Calculated properties

Crystal & Space group & System & Theory & Remark & Result \\
\hline
amorphous Ga-Zn oxide (Ga:Zn = 1:2) & - & Ga atom (neighbours O at 1.85, 1.86 and 1.93 Å; H at 1.54 Å; nearest metal Ga at 3.03 Å; 1.54 Å from the defect) at an O vacancy holding one H (charge -1; as H on metal; the missing O was bonded to 1 Ga and 3 Zn; nearest metals Zn at 1.8 Å, Zn at 1.9 Å, Zn at 1.9 Å, Ga at 2.3 Å and Zn at 3.2 Å) & r²SCAN ΔSCF & not checked against measurements; a learned potential made the glass; metals trap two of the electrons, and in HSE06 such forms are almost never as stable as charge +1; without the cell's charged background, about 0.2 eV higher per unit of positive charge & ΔE$_B$(Ga 2p) with respect to the pristine-film Ga average -0.33 eV \\
amorphous mixed oxide of indium, gallium and zinc in the atomic proportions 3:1:1 & - & hydroxyl's O at interstitial H (charge +1) & r²SCAN with half a core hole & such values missed their lab check; a learned potential made the glass; some sites aren't minima in HSE06; some sites include a lasting rearrangement of the glass & onset energy E$_{onset}$ of the O K absorption edge at 0.25 Mb (average of 32 site values, 1 eV broadening, calibrated against the measured ZnO peak) 533.34 eV; minimum O K-edge absorption onset over 32 sites (cross-section threshold 0.25 Mb, 1 eV broadening, calibrated to the measured ZnO peak) 532.51 eV; O K-edge XANES onset energy (maximum across 32 sites, 0.25 Mb cross-section criterion, 1 eV broadening, energy scale aligned with the measured ZnO peak) 534.13 eV; O K-edge onset std. dev. (1σ, 32 sites) 0.44 eV; mean O K-edge onset energy of the 5 sites coordinated by 2 In and 1 Zn (at a cross section of 0.25 Mb, 1 eV broadening, aligned to the experimental ZnO peak) 533.32 eV; mean O K-edge NEXAFS onset of the 13 sites having 3 In as bonded neighbours (threshold of 0.25 Mb, spectra broadened by 1 eV and calibrated to the experimental peak of ZnO) 533.24 eV \\
bare Ru(0001) & - & band of the bend of CH bonded to two C and Ru (mixed with the C-C stretch of CH bonded to two C and Ru; the 4th highest in wavenumber of 7 such; one mode per cell) at the reacting site after the step C5H5* → C5H4* + H* (earlier: Cp is adsorbed alone), 1.0 nm² cell & GGA-PBEsol & not checked against measurements; the product may have lower forms & per-cell infrared absorption intensity for light polarized normal to the surface 0.0 km/mol \\
N_O in amorphous Ga-Zn oxide (Ga:Zn = 5:1) & - & charge -1, as a nitride ion, with N bonded to Ga at 1.87 Å, Ga at 1.89 Å, Ga at 1.94 Å, Zn at 1.99 Å & r2SCAN meta-GGA & a learned potential made the glass & highest harmonic frequency from a partial Hessian of the defect atoms only 776 1/cm; Bader charge of that N -1.63 e \\
in-diffusion of C at Ru/Si-terminated CsCl-structured RuSi(110) & - & 1.4 C nm⁻², initial state: lowest-energy site ≤ 2.15 Å deep, final state: lowest-energy site 2.15–4.3 Å deep & r²SCAN+rVV10 on rescaled rev-vdW-DF2 geometries & not checked against measurements; not the effective barrier, as the route passes a lower minimum that would trap the atom & saddle-point energy relative to the initial site, ZPE not included 2.23 eV \\
monoclinic O$_2$Zr & P2$_1$/c & defect pair of a nitrogen-for-oxygen substitution and a gallium-for-zirconium substitution, charge +3, at a 3-fold site of O, C1 symmetry, local vibrational mode: the highest of 2, mainly a stretch of O-N & PBEsol at r²SCAN's lattice & its lab check passed, but had no case like this & harmonic vibrational wavenumber 1218 1/cm \\
Ta & Im$\bar{3}$m & bromine in an interstitial position, lowest-energy site, Br coordinated by 6 Ta & r2SCAN meta-GGA & - & Br Bader charge -1.16 e; V$_{Bader}$(Br) 17.2 Å3 \\
initially clean Mo(211) after adsorption of 16.5 S atoms per nm² & - & 0.97 nm² slab cell & r²SCAN+rVV10 & a rebuilt layer, which a real surface needn't reach; from a provisional projection; r2SCAN+rVV10's magnetism here may be an artefact & pre-modification mean ICOHP of intact back bonds to Mo for lifted surface Mo coordinated by 4 added S -2.46 eV; modified-surface mean ICOHP for the intact backbonds to Mo at a lifted surface Mo atom that binds 4 of the introduced S atoms -1.90 eV \\
aqueous Si-Si cleavage reaction between HF and the SiH$_2$(SiH$_3$)-SiH$_3$ cluster model of silicon & - & 2 additional explicit water molecules, 1 M etchant, associative mechanism & ωB97M-V/SMD//B3LYP-D4 & this method missed its lab check & maximum Gibbs energy rise from the reactants or any minimum to a later transition state at 25 °C 120.2 kJ/mol; log10 of the Eyring rate constant per bond (s⁻¹) at 25 °C and 1 M etchant -8.3; Eyring log(k$_2$/M⁻¹ s⁻¹) per bond at 25 °C and infinite dilution -8.3 \\
otherwise H-covered Si(110) & - & band of the symmetric Sn-Cl stretch of Cl bonded to Sn (mixed with the motion of the slab's own bonds; 2 modes per cell) at the reacting site after the step SnCl4(g) → SnCl3* + Cl* (at two bonded surface atoms (bare Si and bare Si)), 1.3 nm² cell & rev-vdW-DF2 & the product may have lower forms; less sure, as it couples to atoms that were held & ω$_{harm}$ (intensity-weighted mean) 334 1/cm \\
bromine-modified β-Si$_3$N$_4$(10$\bar{1}$0), obtained from the clean surface by replacing 2.3 N/nm² with 3 Br apiece & - & reaction N(surface) + 3 HBr(g) → 3 Br(surface) + NH3(g), 1.32 nm² slab cell & RPBE//r²SCAN+rVV10 & not checked against measurements; a rebuilt layer, which a real surface needn't reach & integral reaction energy at this coverage, averaged from zero coverage -3.61 eV; average reaction energy from 1.5 per nm² to this coverage -1.38 eV \\
bare Ir(111) & - & C atom (in C8H20N2Si; bonded to 3 H and C; one of 4 alike) of reacted SiH2(NEt2)2 (split into C8H20N2Si (on Ir) and 2 × H (on Ir)), coverage 0.63 per nm² & PBEsol ΔSCF on r²SCAN+rVV10 geometries & its lab check passed, but had no case like this; other products may be lower; a charge-transfer final state, so the main line may lie higher & C 1s BE (vs. E$_F$, one-point calibration to experiment) 284.75 eV \\